DFT results

According to scalar-relativistic r2SCAN, an isolated neutral Rh–Cs atom pair (lowest unrestricted SCF solution located) has a ⟨S²⟩ at 1.4 Å of 0.00, a ⟨S²⟩ at 1.5 Å of 0.00, a ⟨S²⟩ at 1.6 Å of 0.00, a ⟨S²⟩ at 1.8 Å of 0.00, a ⟨S²⟩ at 2 Å of 0.00 and a ⟨S²⟩ at 2.2 Å of 0.00.

At the scalar-relativistic r2SCAN level, an isolated neutral Fe–Co atom pair (lowest unrestricted SCF solution located) shows a ⟨S²⟩ at 1.2 Å of 0.76, a ⟨S²⟩ at 1.3 Å of 3.77, a ⟨S²⟩ at 1.4 Å of 8.80, a ⟨S²⟩ at 1.5 Å of 8.81, a ⟨S²⟩ at 1.6 Å of 8.83 and a ⟨S²⟩ at 1.8 Å of 8.85.

According to scalar-relativistic r2SCAN, an isolated neutral Na–Co atom pair (lowest unrestricted SCF solution located) has a ⟨S²⟩ at 1.6 Å of 2.05, a ⟨S²⟩ at 1.8 Å of 2.04, a ⟨S²⟩ at 2 Å of 2.05 and a ⟨S²⟩ at 2.2 Å of 2.05.

According to scalar-relativistic r2SCAN, an isolated neutral Br–Pb atom pair (lowest unrestricted SCF solution located) has a ⟨S²⟩ at 0.8 Å of 0.77, a ⟨S²⟩ at 0.9 Å of 0.77, a ⟨S²⟩ at 1 Å of 0.76, a ⟨S²⟩ at 1.1 Å of 0.76, a ⟨S²⟩ at 1.2 Å of 0.76 and a ⟨S²⟩ at 1.3 Å of 0.76.

At the scalar-relativistic r2SCAN level, an isolated neutral Ar–Pt atom pair (lowest unrestricted SCF solution located) shows a ⟨S²⟩ at 1.3 Å of 0.00, a ⟨S²⟩ at 1.4 Å of 0.00, a ⟨S²⟩ at 1.5 Å of 0.00, a ⟨S²⟩ at 1.6 Å of 0.00, a ⟨S²⟩ at 1.8 Å of 0.00 and a ⟨S²⟩ at 2 Å of 0.00.

According to scalar-relativistic r2SCAN, an isolated neutral In–Re atom pair (lowest unrestricted SCF solution located) has a ⟨S²⟩ at 0.4 Å of 6.01, a ⟨S²⟩ at 0.45 Å of 2.01, a ⟨S²⟩ at 0.5 Å of 0.85, a ⟨S²⟩ at 0.6 Å of 0.65, a ⟨S²⟩ at 0.7 Å of 0.00 and a ⟨S²⟩ at 0.8 Å of 0.00.

At the scalar-relativistic r2SCAN level, an isolated neutral P–Mo atom pair (lowest unrestricted SCF solution located) shows a ⟨S²⟩ at 1.1 Å of 0.77, a ⟨S²⟩ at 1.2 Å of 0.77, a ⟨S²⟩ at 1.3 Å of 3.76, a ⟨S²⟩ at 1.4 Å of 3.77, a ⟨S²⟩ at 1.5 Å of 3.77 and a ⟨S²⟩ at 1.6 Å of 3.78.

At the scalar-relativistic r2SCAN level, an isolated neutral Y–I atom pair (lowest unrestricted SCF solution located) shows a ⟨S²⟩ at 0.8 Å of 0.00, a ⟨S²⟩ at 0.9 Å of 0.00, a ⟨S²⟩ at 1 Å of 0.00, a ⟨S²⟩ at 1.1 Å of 0.00, a ⟨S²⟩ at 1.2 Å of 2.01 and a ⟨S²⟩ at 1.3 Å of 2.23.

At the scalar-relativistic r2SCAN level, an isolated neutral He–Sc atom pair (lowest unrestricted SCF solution located) shows a ⟨S²⟩ at 0.25 Å of 3.75, a ⟨S²⟩ at 0.3 Å of 3.75, a ⟨S²⟩ at 0.35 Å of 3.75, a ⟨S²⟩ at 0.4 Å of 3.75, a ⟨S²⟩ at 0.45 Å of 3.75 and a ⟨S²⟩ at 0.5 Å of 3.75.

At the scalar-relativistic r2SCAN level, an isolated neutral Ne–Ca atom pair (lowest unrestricted SCF solution located) shows a ⟨S²⟩ at 0.9 Å of 0.00, a ⟨S²⟩ at 1 Å of 0.00, a ⟨S²⟩ at 1.1 Å of 0.00, a ⟨S²⟩ at 1.2 Å of 0.00, a ⟨S²⟩ at 1.3 Å of 0.00 and a ⟨S²⟩ at 1.4 Å of 0.00.

At the scalar-relativistic r2SCAN level, an isolated pair of neutral Zr and Sb atoms (lowest electronic state found, spin-unrestricted) shows a ⟨S²⟩ at 2.4 Å of 0.77.

According to scalar-relativistic r2SCAN, an isolated pair of neutral La and Os atoms (lowest electronic state found, spin-unrestricted) has a ⟨S²⟩ at 0.9 Å of 0.78, a ⟨S²⟩ at 1 Å of 0.76, a ⟨S²⟩ at 1.1 Å of 0.76, a ⟨S²⟩ at 1.2 Å of 0.76, a ⟨S²⟩ at 1.3 Å of 0.75 and a ⟨S²⟩ at 1.4 Å of 0.75.

At the scalar-relativistic r2SCAN level, an isolated pair of neutral Mo and Bi atoms (lowest electronic state found, spin-unrestricted) shows a ⟨S²⟩ at 0.9 Å of 0.75, a ⟨S²⟩ at 1 Å of 0.75, a ⟨S²⟩ at 1.1 Å of 0.75, a ⟨S²⟩ at 1.2 Å of 0.75, a ⟨S²⟩ at 1.3 Å of 0.75 and a ⟨S²⟩ at 1.4 Å of 0.75.

At the scalar-relativistic r2SCAN level, an isolated pair of neutral Br and Ba atoms (lowest electronic state found, spin-unrestricted) shows a ⟨S²⟩ at 2.2 Å of 0.75 and a ⟨S²⟩ at 2.4 Å of 0.75.

At the scalar-relativistic r2SCAN level, an isolated neutral Mn–Rb atom pair (lowest unrestricted SCF solution located) shows a ⟨S²⟩ at 1.2 Å of 2.01, a ⟨S²⟩ at 1.3 Å of 2.01, a ⟨S²⟩ at 1.4 Å of 1.00, a ⟨S²⟩ at 1.5 Å of 2.10, a ⟨S²⟩ at 1.6 Å of 2.19 and a ⟨S²⟩ at 1.8 Å of 6.10.

According to scalar-relativistic r2SCAN, an isolated neutral Sc–Zn atom pair (lowest unrestricted SCF solution located) has a ⟨S²⟩ at 1.8 Å of 3.76, a ⟨S²⟩ at 2 Å of 3.76, a ⟨S²⟩ at 2.2 Å of 3.76, a ⟨S²⟩ at 2.4 Å of 3.76 and a ⟨S²⟩ at 2.6 Å of 3.76.